| Formula | Space group | Functional | Largest longitudinal piezoelectric stress coefficient [C/m²] | Largest longitudinal piezoelectric strain coefficient [pC/N] | Largest longitudinal piezoelectric voltage coefficient [mV m/N] | Largest piezoelectric shear coefficient [pC/N] | Hydrostatic piezoelectric coefficient [pC/N] | Largest coupling of a longitudinal thickness vibration [%] |
|---|---|---|---|---|---|---|---|---|
| MgNaSb | F4̄3m, No. 216 | r2SCAN meta-GGA | 0.65 | 14.2 | 117.8 | 24.6 | 0.0 | 5.7 |
| wurtzite lithium bromide | - | r2SCAN+rVV10 | 0.32 | 18.5 | 367.1 | 25.1 | 0.3 | 6.6 |